crystal & symmetry & case & theory & remark & average in-plane stress (tensile positive) [GPa] \\
\hline
CuS (copper(II) sulfide) & P4$_{2}$/mmc & (001) plane strained biaxially by +2% & DFT-PBEsol & doubtful & 2.078 \\
RhCuAl$_{2}$ & P4mm & (001) plane strained biaxially by +1% & DFT-PBE & doubtful & 2.104 \\
SiO2 & C2 & +2% biaxial strain in the (001) plane & DFT-PBE & - & 2.417 \\
fluorite-type cobalt disilicide & - & (001) plane strained biaxially by -1.5% & DFT-PBEsol & doubtful & -2.987 \\
BaHf$_{2}$O$_{6}$Sr & Fm$\bar{3}$m, cubic & ε$_{biax}$ = -3.6% in the (001) plane & DFT (r2SCAN) & - & -17.96 \\
AgCu$_{2}$Sn & Amm2 & (100) plane strained biaxially by +1.5% & DFT-PBEsol & doubtful & 1.643 \\
Co$_{2}$SiO$_{4}$ (cobalt orthosilicate) & Fd$\bar{3}$m & (001) plane strained biaxially by -3% & DFT-PBE & doubtful & -11.41 \\
Cd$_{6}$Se$_{5}$Te & Cm & (010) biaxial strain, ε$_{∥}$ = +2.25%, ε$_{⊥}$ = 0 & DFT (r2SCAN) & - & 2.266 \\
TiVSi$_{4}$ & Amm2 & (010) plane strained biaxially by -2.4% & DFT-PBEsol & - & -6.434 \\
SnSi$_{3}$O$_{8}$ & C2 & (001) plane strained biaxially by -1.5% & MACE-MPA-0 (machine-learned potential) & - & -0.489 \\
Cu3Se2Te & P3m1 & +3% biaxial strain in the (0001) plane, other dimensions held & DFT-PBEsol & doubtful & 4.187 \\
SnGe$_{4}$Si & Imm2 & (001) plane strained biaxially by +1% & DFT-PBE & - & 1.003 \\
Sn$_{2}$Si$_{3}$Ge$_{5}$ & I$\bar{4}$m2 & (001) plane strained biaxially by +2.4% & vdW-DF & - & 2.080 \\
CuNi$_{4}$GaSe$_{8}$ & F$\bar{4}$3m & (110) plane strained biaxially by -0.75% & DFT-PBEsol & doubtful & -1.077 \\
W$_{2}$MoO$_{9}$ & Cmmm & (010) biaxial strain, ε$_{∥}$ = +2%, ε$_{⊥}$ = 0 & DFT-PBE & - & 8.731 \\
Ge$_{2}$Sb$_{2}$Te$_{5}$ (GST) & Cm & (001) biaxial strain, ε$_{∥}$ = +2%, ε$_{⊥}$ = 0 & DFT-PBE & - & 1.464 \\